[r2SCAN] HfLa₂N₂O₄Zr (No. 5): average distance d_avg from Hf to the 6 nearest atoms = 2.123 Å, average distance d_avg from Zr to the 6 nearest atoms = 2.143 Å